PBE gives the (001) surface of TlI [Fm-3m] (3.6 Å film) a mean distance to the nearest neighbour of 3.561 Å, a distance between the film's outermost nuclei of 0.000 Å and a shortest distance between two atoms of 3.561 Å.
PBE predicts that Al6Co (001) [C2/m, No. 12] (t_film = 12.7 Å) has a mean distance to the nearest neighbour of 2.596 Å, a distance between the film's outermost nuclei of 11.83 Å and a shortest distance between two atoms of 2.506 Å.
PBE predicts that MoNb (010) [Cmmm, No. 65] (t_film = 9.1 Å) has a mean distance to the nearest neighbour of 2.721 Å, a distance between the film's outermost nuclei of 6.881 Å and a shortest distance between two atoms of 2.660 Å.
r2SCAN gives thenardite-type silver sulfate (010) (t_film = 14.2 Å) a mean distance to the nearest neighbour of 1.732 Å, a distance between the film's outermost nuclei of 12.77 Å and a shortest distance between two atoms of 1.474 Å.